Computed values

Within r2SCAN meta-GGA, ZnAl$_2$Se$_2$S$_2$ [#5] is found to have a density of 3.59 g/cm³, an energy above competing phases of 9 meV/atom and a cohesive energy of 3.89 eV/atom.